DFT results

LaCuSe2 [P21/c] was studied in HSE, where its calculated E_gap equals 0.69 eV.
Within HSE, K3ScU2O9 [P-3m1] is found to have a calculated E_gap of 3.64 eV.